Computed values

Compound & Symmetry & Case & Method & Remark & Result \\
\hline
orthorhombic La2TiIr3Si4 & C222, No. 21 & - & DFT-HSE06 & - & density of states within about 0.4 eV of the Fermi level 0.513 states/eV per atom \\
trigonal ordered Mg0.25Cd0.75S & P3m1, No. 156 & substitutional beryllium impurity at the magnesium site (Be_{Mg}), 1 in 4 & DFT-HSE06 & doubtful: it includes the strain energy of another functional's geometry & substitution energy 1.59 eV \\
Na2ScO6I & R-3 & (11-20) surface, 5.5 Å film & DFT (LDA) & - & electron affinity 4.37 eV \\
monoclinic Hf2ZrNi4Si4 & C2/m, No. 12 & neutral vacancy on the silicon sublattice (V_{Si}) (6-fold site), 33-atom cell & HSE12s & doubtful: a label or description may not fit the structure that was computed & density of states within about 0.4 eV of the Fermi level 0.312 states/eV per atom \\
Pt2Pd4In & C2/m & (100) surface, 8.6 Å film & WC & - & work function 4.89 eV \\
monoclinic Ag3Pd2Sn & C2, No. 5 & - & HISS+SOC & - & density of states within about 0.4 eV of the Fermi level 0.260 states/eV per atom; energy of mixing from Pd5Sn and Ag5Sn in the R32 structure -46.32 meV/atom \\
tetragonal LiCuGa2Se4 & I-42m, No. 121 & substitutional silicon impurity at the gallium site (Si_{Ga}), 1 in 10 & PET-MAD-S 1.6 (machine-learned potential) & - & substitution energy 1.34 eV \\
Ta2NbWSi8 & P2/m & Hf substituting for Ta (site 2 of 2), 1 in 8 & DFT-r2SCAN & - & substitution energy 0.49 eV \\
HfPtSe3Te & Cm & sheet, 1 layer & HSE06+D3(BJ) & doubtful: it includes the strain energy of another functional's geometry & formation energy -0.67 eV/atom \\
hexagonal Ba6Mg6In4GaGe & P-62m, No. 189 & - & mBEEF & - & formation energy -0.31 eV/atom \\
rhombohedral CuGaSnSiO6 & R3, No. 146 & - & DFT-r2SCAN & - & density 6.146 g/cm³; mean distance to the nearest neighbour 1.864 Å; lattice constant a 5.092 Å; lattice constant c 13.57 Å; mean distance from Sn to its 6 nearest neighbours 2.074 Å; mean distance from Si to its 6 nearest neighbours 1.808 Å \\
rhombohedral MoCo5 & R-3c, No. 167 & neutral cobalt-on-molybdenum antisite (Co_{Mo}), 36-atom cell, Mo-rich & DFT-PBEsol & - & formation energy -0.01 eV \\
KAgO2 & Pmmm & neutral Ag vacancy, 32-atom cell & r²SCAN+D3(BJ)-ATM & - & net spin moment of the cell 3 μB; largest spin moment on one atom 0.680 μB \\
(11-20)-oriented hexagonal ordered Sc2CS0.5Se0.5 surface & P-6m2, No. 187 & 5.2 Å film & DFT-r2SCAN & - & electron affinity 3.52 eV \\
trigonal TaSn2S4Se2 & P-3m1, No. 164 & - & MS-B86bl & - & density of states within about 0.4 eV of the Fermi level 0.229 states/eV per atom \\
MnSnSe4 & C2/m & neutral Se vacancy (next to 2 Mn and 1 Sn), 36-atom cell & PBEsol+DMFT & - & largest lasting moment of a d shell in the paramagnet 3.734 μB; largest instantaneous moment of a d shell 3.874 μB \\